r2SCAN with HSE06's shift gives amorphous As–Te–Se (13 at.% As, 15 at.% Te and 72 at.% Se) a calculated Tauc gap of 1.374 eV.
r2SCAN + SOC gives Co3Ru (I4/mmm) a magnetic anisotropy constant of -0.21 MJ/m³ and a magnetic anisotropy energy of -0.016 meV per magnetic atom.
r2SCAN+rVV10 gives the 197Au Mössbauer spectrum of La3Au2Sb3 (P63/mmc) a quadrupole splitting (Au) of -0.46 mm/s, a field gradient Vzz (Au) of -4.34 ×10²¹ V/m² and a field gradient's asymmetry (Au) of 0.00.
r²SCAN gives the Mössbauer signal from 197Au nuclei in Au1 Nb1 Zr6 (I4/mmm) a quadrupole splitting (Au) of 0.20 mm/s, a field gradient Vzz (Au) of 1.86 ×10²¹ V/m² and a field gradient's asymmetry (Au) of 0.00.
r2SCAN+rVV10 predicts that a MnIr (112) [P4/mmm]/Pd3S (001) [Cmcm] stack (remark: the work of separation missed its lab check) has a contact potential of -0.86 eV.
r²SCAN gives the Mössbauer signal from 193Ir nuclei in B1 Ir1 (Cmcm) a quadrupole splitting (Ir) of 6.38 mm/s, a field gradient Vzz (Ir) of 41.3 ×10²¹ V/m² and a field gradient's asymmetry (Ir) of 0.06.
r2SCAN+rVV10 gives As1 Na1 Pd1 Rb1 (P21/m) an energy above hull of 71 meV/atom, a cohesive energy of 2.80 eV/atom, a states at Fermi level of 0.44 per eV per atom, an unenhanced Sommerfeld coefficient of 4.16 mJ/(mol K²) and a density of 4.62 g/cm³.
HSE06 + SOC gives positive charge carriers (holes) in Al1 Ga1 O3 (Pna21) (remark: The holes are so heavy that they may hop rather than move in bands, which the calculation assumes) a highest power factor over relaxation time (600 K) of 12 ×10¹⁰ W/(m K² s) and a highest power factor over relaxation time (900 K) of 12 ×10¹⁰ W/(m K² s).
r²SCAN gives Au1 Bi4 Pd5 (I4) a field gradient Vzz (Au) of -18.4 ×10²¹ V/m², a field gradient's asymmetry (Au) of 0.00, a quadrupole coupling size (Au) of 243 MHz and a highest NQR line (Au) of 122 MHz.
r²SCAN predicts that Np2Ir3Zn (R-3m) has a field gradient Vzz (Ir) of 26.3 ×10²¹ V/m², a field gradient's asymmetry (Ir) of 0.93, a quadrupole coupling size (Ir) of 518 MHz and a highest NQR line (Ir) of 294 MHz.
r²SCAN predicts that C3 Ca3 N3 Rh1 (P63/m) (at 300 kelvin) has a median free path (heat carriers) of 18 nm and a median lifetime (heat carriers) of 5.8 ps.
r2SCAN+rVV10 gives C4H4Li2O6 (C2221) (at 300 kelvin) a lattice thermal conductivity (a) of 4.7 W/(m K), a lattice thermal conductivity (b) of 3.7 W/(m K) and a lattice thermal conductivity (c) of 2.1 W/(m K).
r²SCAN predicts that the Mössbauer signal from 193Ir nuclei in Ir1 Pt1 Si2 Y1 (P4/nmm) has a quadrupole splitting (Ir) of 0.36 mm/s, a field gradient Vzz (Ir) of 2.31 ×10²¹ V/m² and a field gradient's asymmetry (Ir) of 0.00.
r2SCAN with HSE06 band edges gives the O self-interstitial (O_i) in Al14 Ca11 O32 (C2) (growth conditions giving the lowest defect formation energy) a formation energy with Fermi level at valence band top (charge +1) of 0.79 eV.
r2SCAN+rVV10 predicts that ordered Hg0.5Zn0.5S (Pnma) has a field gradient Vzz (Hg) of 53.9 ×10²¹ V/m², a field gradient's asymmetry (Hg) of 0.51, a quadrupole coupling size (Hg) of 505 MHz and a highest NQR line (Hg) of 263 MHz.
r²SCAN predicts that Ge4 Ir2 La3 Pd2 (Immm) has a field gradient Vzz (Ir) of -1.96 ×10²¹ V/m², a field gradient's asymmetry (Ir) of 0.28, a quadrupole coupling size (Ir) of 38.6 MHz and a highest NQR line (Ir) of 19.6 MHz.
r²SCAN predicts that Cu4 Sc3 Zr1 (P4/mmm) has a Curie temperature of 152 K.
r²SCAN gives VCo3Ni12 (P4/mmm) a mean Bader basin volume (V) of 9.0 Å³, a mean Bader basin volume (Co) of 10.4 Å³ and a mean Bader basin volume (Ni) of 11.0 Å³.
r2SCAN + SOC gives Ni9 Sb1 Zn2 (P4/mmm) a magnetic anisotropy constant of 0.085 MJ/m³ and a magnetic anisotropy energy of 0.0092 meV per magnetic atom.
r²SCAN gives the Mössbauer signal from 193Ir nuclei in In3 Ir1 Mg3 Ni2 (P-62m) a quadrupole splitting (Ir) of 0.72 mm/s, a field gradient Vzz (Ir) of 4.68 ×10²¹ V/m² and a field gradient's asymmetry (Ir) of 0.00.
DD-RSH-CAM predicts that Pd on Cu's site in BiCuPdSe3 (P212121) has a transition level above valence band (+1/0) of 0.42 eV, a transition level below conduction band (+1/0) of 0.62 eV, a transition level above valence band (0/-1) of 0.57 eV and a transition level below conduction band (0/-1) of 0.46 eV.
r2SCAN + SOC gives Cd2 O4 Sn1 (Pbam) (remark: The undoped crystal's own electrons and holes change the coefficient by 10 μV/K or more up to 10¹⁸ per cm³ at 900 K, and the second set's often at heavier doping and lower temperature too. Those values hang on the gap, and on giving electrons and holes the same relaxation time. r2SCAN usually makes a gap too narrow. HSE06 gives these bands a gap of 2.05 eV) a undoped Seebeck coefficient with scattering by density of states (600 K) of -865 μV/K.
r2SCAN+rVV10 predicts that Cl5 Cs6 (C2/m) has a nearest neighbours (Cs–Cl) of 3.45 Å.
r2SCAN+rVV10 shifted to the HSE06 gap gives Ag2 Br4 F2 Tc1 (P-1) a calculated onset above band gap of 0.12 eV.